Simulation summary

1. Aurivillius-phase barium bismuth tantalate (I4/mmm): r2SCAN with the gap of HSE06, with independent particles max. principal RI (λ = 450 nm) 2.41
2. SrCa(O2)2 (P4/mmm): r2SCAN+rVV10 net magnetic moment μ 0.00 μB per atom
3. InSbTe3 (R3m): rev-vdW-DF2 ΔEf -0.18 eV atom⁻¹
4. Sc2AlN (C2/c): r²SCAN atomic volume 16.1 A^3/atom
5. Ag2GeSeS2 (Cc), (0 1 0) surface plane: r²SCAN specific surface energy 0.31 J/m^2
6. BaTeS3 (Pnma): phonons at Γ and the response to a field (r2SCAN) zero-frequency dielectric constant ε(0) given to AMSET 14.4, effective PO phonon energy ħω_PO 18 meV
7. Ti3Sn (Pm-3n), (3 2 1) surface plane: r²SCAN specific surface energy 1.82 J/m^2
8. Pd5CuIn2 (P4/mmm), (1 1 2) surface plane: r²SCAN specific surface energy 1.30 J/m^2
9. Ba5Au4 (Cmce): r²SCAN atomic volume 36.0 A^3/atom
10. Zn2VN3 (Cmc2_1): r²SCAN largest principal value of the r2SCAN BTE lattice thermal conductivity tensor at room temperature 28.70 W m⁻¹ K⁻¹
11. Tm3Re (Pnma): r²SCAN (remark: 4f moments left out) net magnetic moment μ 0.00 μB per atom
12. LaMoO3 (Pnma), couplings: orders-hse06, transition: Néel, kelvin: 300: HSE06 fit to orders, Monte Carlo (remark: classical, and 660 K with the quantum factor) Néel temperature TN from a fit to HSE06 energies of magnetic orderings 395 K
13. ZrRu3C (Pm-3m): anisotropic Eliashberg theory in r2SCAN r2SCAN superconducting critical temperature from the anisotropic Eliashberg equations 0.0 K
14. boron subphosphide (R-3m), temperature: 300: HSE06 κL,c (300 K, BTE, HSE06) 205.93 W m⁻¹ K⁻¹ [expt.: thermal conductivity = 0.38 W/(cm K) (polycrystal, 298 K, impure oligocrystalline sample)]
15. CdBeSe2 (Pna2_1): r2SCAN+rVV10 shear modulus G 29 GPa, tensile modulus 75 GPa
16. BaMg5In2 (Immm), spin-orbit: if heavy: r²SCAN logarithmic average phonon frequency ω_log in r2SCAN, including any spin-orbit correction 13.1 meV, product λ⟨ω²⟩ of EPC constant and mean square phonon frequency in r2SCAN, with any SOC correction 88 meV², pair-breaking current density in the absence of defects 0.00 MA/cm²
17. ScHf3N4 (Pm-3m): r²SCAN current spin polarization P (majority minus minority) 0.00 %, minimum directional plasma frequency 8.03 eV, intraband plasma frequency maximised over crystal directions 8.03 eV, ρ × λ 8.3 10⁻¹⁶ Ω m², resistivity times electron mean free path along the axis where the product is smallest 8.3 10⁻¹⁶ Ω m², ρλ along the worst axis 8.3 10⁻¹⁶ Ω m²
18. Sc3SeS2 (P-3m1): r²SCAN B0 100 GPa
19. α-lithium orthoborate: HSE06 calculated smallest direct band-gap energy Eg,dir 7.33 eV
20. MgZn4O5 (C2/m), element: O: r2SCAN, harmonic r2SCAN rms vibrational amplitude of O per Cartesian direction at 298 K 0.075 Å
21. tungsten diarsenide (C2/m): phonons alone in r2SCAN, at 300 K electronic mean free path ℓ at room temperature calculated with r²SCAN 3.8 nm
22. PrGeSi (Imma): r²SCAN atomic volume 22.3 A^3/atom
23. Sc3Rh2Ga9 (Immm): r²SCAN density 7.02 g cm⁻³, formation energy with respect to competing phases 20 meV atom⁻¹, cohesive energy per atom 4.13 eV atom⁻¹, Fermi-level density of states 0.31 per eV per atom
24. Ti4AlC3 (P63/mmc): r2SCAN+DMFT at 600 K, paramagnetic, from the conductivity under 0.5 eV plasma energy ħω_p from σ1(ω) below 0.5 eV in dynamical mean-field theory 3.55 eV